Computed values

r2SCAN molecular dynamics run on surface obtained by adding 5.6 N atoms per nm² to bare Cu(110), recoil ejection of N from the surface, single trajectory, topmost N bonded to 4 Cu atoms of the slab and given 5.747 eV of kinetic energy along the outward normal, 0.72 nm² supercell, T = 0 K finished: surface-normal KE of N (t = 104.04 fs) = 0.17 eV